Formula	Symmetry	System	Functional	Remark	Result
FePtCu2	P4mm	-	EAM (force field)	-	Hill-averaged shear modulus G_H 42.44 GPa; VRH-averaged elastic modulus E 114.9 GPa; C11 197.6 GPa; C12 80.90 GPa; C13 122.1 GPa; C33 137.4 GPa
(010)-oriented Cd2MgSTe2 surface	Cm, #8	thickness t = 8.8 Å	PBEsol	-	IP 5.74 eV
GePtSn	F-43m, #216	-	LDA	-	density of states N(E) averaged over approximately E_F ± 0.4 eV 0.401 states/eV per atom
(010)-oriented As2B4PSb surface	Cm, #8	thickness t = 3.4 Å	EV93	-	IP 4.97 eV
Ge4Ir	P3_121, #152	Na substitutional on Ge (Na_Ge) (site 2 of 3), 1 out of 24	r²SCAN	-	lattice constant a 6.261 Å; c lattice constant 7.867 Å; mean dopant-site bond length (CN = 4) 2.849 Å; volume change per atom 1.708 %
Al2Ga4N5P	Cm, #8	neutral Ga vacancy (V_Ga) (site 3 of 4), periodic cell with 36 atoms	r2SCAN0	-	calculated occupied-unoccupied gap 0.000 eV
AsCuGa2S2	I-4m2, #119	In substitutional on Ga (In_Ga), 1 out of 10	HSE06	doubtful	calculated largest E_g near the Fermi energy 1.145 eV
(010)-oriented La2O6W surface	Pmn2_1, #31	thickness t = 8.8 Å	HISS+SOC	-	IP 7.97 eV
VRh3	Pm-3m	Au substituting for Rh, 1 in 24	r²SCAN	-	density of states N(E) averaged over approximately E_F ± 0.4 eV 0.720 states/eV per atom
2H β-GaSe	-	W substitutional on Ga (W_Ga), 1 out of 16	HSE06+D3(BJ)	doubtful: it includes the strain energy of another functional's geometry	substitution energy 4.51 eV
Au3La3Pd2	Cmcm, #63	-	PET-OMAD-S (machine-learned potential)	-	lowest optical phonon frequency at Γ (imaginary shown as negative) 26.82 1/cm
Bi3Fe3O12PbTi	P1, #1	neutral O vacancy (V_O) (site 11 of 12), vs. pure elements, 40 atoms/cell	r²SCAN	not the ground state	defect formation energy 3.67 eV